DFT results

Ga4NAs3 (Cm) was studied in PBEsol, where its volume equals 19.4 A^3/atom.

SiSn (I-4) was studied in PBEsol, where its volume equals 26.6 A^3/atom.

Within PET-OMAD-S (machine-learned potential), BaCa3Mg4P4H4 (I4mm) is found to have a volume of 18.0 A^3/atom.

Within r2SCAN, Co4Al2Si3Ge (Cm) is found to have a volume of 12.3 A^3/atom.